Task: estimate the PET-MAD-S 1.6 (machine-learned potential) result for Al5N3As2 (space group C2, #5).
Answer: volume 14 Å³/atom

Q: What does PBEsol give for a neutral C interstitial defect (C_{i}) in RuPt12Pd3 (space group P4/mmm, #123) (supercell of 32 atoms)?
A: The density of states within about 0.4 eV of the Fermi level is 1.431 states/eV per atom.

Q: What does HSE06 give for a neutral Pd vacancy (V_{Pd}) in BaPdSb2 (space group P2_1/m, #11) (supercell of 32 atoms)?
A: The density of states within about 0.4 eV of the Fermi level is 0.331 states/eV per atom.

Q: What does PBEsol give for PtIrCu2Al6 (space group Cm, #8)?
A: The calculated band gap is 0.0 eV.

Q: What does OFR2 give for Au replacing Hg (Au_{Hg}) (next to 1 Se and 3 Te) in Cd4Hg2Se3Te3 (space group P3m1, #156) (substituted fraction x = 1/6) (remark: doubtful: it includes the strain energy of another functional's geometry)?
A: The substitution energy is 0.6 eV.

Task: estimate the r²SCAN result for a neutral Ag-on-Pd antisite defect (Ag_{Pd}) (site 1 of 4) in FePd9Ag2 (space group P4/mmm, #123) (24-atom host supercell, chemical potentials taken from the elemental phases) (remark: doubtful: it includes the strain energy of another functional's geometry).
Answer: formation energy 0.5 eV

Q: What does r²SCAN give for a neutral Ge vacancy (site 1 of 9) in Ge9Si5 (space group Cm) (42-atom cell, Si-rich)?
A: The formation energy is 3.1 eV.

Task: estimate the MS1 result for SnGeTeS3 (space group P1, #1).
Answer: volume 31 Å³/atom

Q: What does MACE-MPA-0 (machine-learned potential) give for Pt replacing Si (Pt_{Si}) in A15 Nb3Si (substituted fraction x = 1/8)?
A: The substitution energy is -0.1 eV.

Task: estimate the DD-RSH-CAM result for KBr3 (space group R-3m).
Answer: calculated widest gap near the Fermi level 4.938 eV and calculated gap between filled and empty levels 4.938 eV

Task: estimate the r²SCAN result for Pt3Se4 (space group R-3m, #166).
Answer: density of states within about 0.4 eV of the Fermi level 0.318 states/eV per atom

Q: What does PET-OMAD-S (machine-learned potential) give for RuRh2Pt6(0 0 1) (space group C2/m, #12) (film 7.8 angstroms in thickness)?
A: The surface energy is 2.5 J/m2.

Task: estimate the r²SCAN result for the (001) surface of V2TiO5 (space group Cmcm) (14.6 Å film).
Answer: surface energy 1.2 J/m2

Q: What does PBEsol+DMFT give for Ge replacing Al (Ge_{Al}) (next to 8 Al and 4 Ta) in TiTaNiAl5 (space group P4/mmm, #123) (substituted fraction x = 1/20)?
A: The largest lasting moment of a d shell in the paramagnet is 0.413 μB and the largest instantaneous moment of a d shell is 1.695 μB.

Q: What does PBEsol give for W2IrPt (space group P4/mmm, #123)?
A: The bulk modulus is 344 GPa.

Task: estimate the MACE-MPA-0 (machine-learned potential) result for a neutral Nb-on-Ta antisite defect (Nb_{Ta}) in TaNb3W2C3 (space group P3m1, #156) (36-atom host supercell, chemical potentials taken from the elemental phases).
Answer: formation energy 0.2 eV

Q: What does r²SCAN give for BaLaSiGe (space group Cmc2_1, #36)?
A: The mean distance from Ge to its 2 nearest neighbours is 2.535 Å.

Q: What does PBEsol give for AcHO2 (space group P2_1/m, #11)?
A: The bulk modulus is 80 GPa.

Task: estimate the optB88-vdW result for ZrNbMo (space group Imma, #74).
Answer: density of states within about 0.4 eV of the Fermi level 1.053 states/eV per atom

Q: What does LDA give for Ag2SiAs2(1 1 0) (space group I-42d, #122) (film 9.6 angstroms in thickness)?
A: The electron affinity is 4.3 eV.

Q: What does PET-MAD-S 1.6+D3(BJ) (machine-learned potential) give for SiGe3C4 (space group Cm)?
A: The energy of mixing from SiC and GeC in the P63mc structure is 8.380 meV/atom.

Q: What does PET-OMat-S (machine-learned potential) give for Mo replacing vanadium (Mo_{V}) (next to 1 Rh and 13 V) in V7Rh (space group I4/mmm, #139) (substituted fraction x = 1/28)?
A: The substitution energy is -0.1 eV.

Q: What does HSE12 give for a neutral O vacancy (V_{O}) (site 5 of 10) in MgZrTiO5 (space group Cm, #8) (supercell of 48 atoms)?
A: The calculated widest gap near the Fermi level is 3.460 eV and the calculated gap between filled and empty levels is 1.743 eV.

Task: estimate the r²SCAN result for Sb replacing Si (Sb_{Si}) (4-fold site) in Zr2NiSi2 (space group C2/m, #12) (substituted fraction x = 1/12).
Answer: density of states within about 0.4 eV of the Fermi level 0.520 states/eV per atom